Relaxed structures from a DFT study of the reaction Al-O + H2 → Al-H + H-O of one molecule with one Al-O bond in amorphous Al3O3N

They can include metastable forms, forms that only their symmetry keeps from distorting, and reference structures, such as a clean host or a free molecule. Many lattices were held, and may come from another functional. Learned potentials proposed many of the starting structures, and made any amorphous part.

A cell of the film after the reaction (48 Al, 2 H, 16 N and 48 O atoms), relaxed in r2SCAN+rVV10:
114
Lattice="10.8523 -0.1464 0.0521 -0.1467 10.4098 0.0056 0.0527 0.005 10.5906" pbc="T T T"
O 4.099 1.084 0.229
N 0.278 4.33 0.18
Al 2.439 0.411 0.445
O 9.125 2.352 0.39
H 6.05 9.946 0.499
N 0.905 1.277 0.837
Al 1.998 4.559 0.816
O 5.252 9.381 0.787
N 4.724 6.626 0.858
Al 3.082 7.525 0.867
Al 10.324 -0.118 1.124
Al 0.568 7.226 1.151
O 7.711 8.241 1.17
N 9.787 6.2 1.311
O 5.125 3.468 1.593
O 7.121 1.643 1.732
Al 6.113 7.571 1.681
N 2.83 9.368 1.677
N 2.005 6.256 1.812
N -0.086 8.838 1.89
Al 4.958 5.225 2.033
Al 10.181 4.492 2.127
Al 9.121 7.698 2.107
Al 8.806 2.206 2.185
O 2.15 3.632 2.329
O 8.427 3.975 2.38
Al 4.514 9.849 2.384
O 9.277 0.414 2.465
Al 1.148 2.209 2.471
O 6.553 5.977 2.481
O 10.419 2.721 2.713
Al 5.893 2.326 2.795
Al 1.411 9.469 2.909
O 5.52 8.529 3.123
O 1.482 0.821 3.446
O 5.19 0.783 3.422
Al 7.433 4.862 3.515
O 3.924 5.203 3.473
Al 2.049 5.329 3.502
O 0.229 5.002 3.644
O 8.534 8.102 3.771
Al 8.676 9.871 3.859
N 6.202 3.567 4.185
O 7.681 0.559 4.609
O 8.77 5.396 4.58
Al 4.494 4.118 4.742
N 1.566 9.085 4.676
Al 5.665 7.961 4.782
O 8.711 2.891 5.034
Al 10.028 4.133 4.987
Al 0.871 0.443 5.087
O 3.398 2.855 5.061
O 6.683 6.602 5.083
O 9.871 10.172 5.097
Al 5.956 0.416 5.241
Al 8.551 6.993 5.252
O 4.039 7.835 5.33
N 1.963 5.992 5.378
O 0.148 2.124 5.51
Al 9.198 1.284 5.579
Al 1.054 7.621 5.649
Al 7.124 3.152 5.784
Al 3.053 9.251 5.783
O 4.21 0.299 5.877
O 6.279 9.172 5.939
O 10.164 7.495 6.028
O 4.715 5.129 6.16
Al 3.188 1.858 6.436
Al 3.542 6.476 6.434
O 6.344 1.7 6.457
O 1.867 0.613 6.651
Al 6.305 5.847 6.705
Al 1.385 4.976 6.82
N 10.424 4.35 6.853
N 7.288 4.341 7.144
O 8.121 6.785 7.058
Al 0.076 2.682 7.222
N 2.15 8.291 7.197
O 9.145 1.41 7.317
O 1.9 3.283 7.324
O 5.345 7.128 7.564
Al 8.956 5.205 7.684
Al 9.537 7.928 7.705
Al 6.378 8.688 7.738
O 4.138 2.402 7.923
N 2.699 5.676 8.041
Al 1.49 9.845 7.972
Al 5.682 1.503 8.081
O 8.173 9.16 8.135
O 10.645 9.347 8.104
O 5.344 10.144 8.406
Al 9.691 0.266 8.547
Al 3.253 3.948 8.45
Al 2.367 7.319 8.748
O 0.149 1.815 8.784
O 10.009 6.542 8.765
Al 6.921 4.027 8.946
O 5.487 4.984 9.273
O 8.517 4.653 9.402
O 2.488 10.183 9.382
O 6.584 7.912 9.481
N 6.414 2.346 9.573
Al 5.245 6.727 9.552
O 3.859 7.997 9.573
Al 4.266 9.766 9.77
Al 7.84 8.994 10.079
H 6.914 -0.035 10.222
O 3.237 3.725 10.237
Al 9.887 5.436 10.205
N 9.218 -0.085 10.29
O 1.54 7.542 10.269
Al 10.86 2.404 10.43
Al 7.744 1.384 10.601
Al 4.785 2.756 10.598
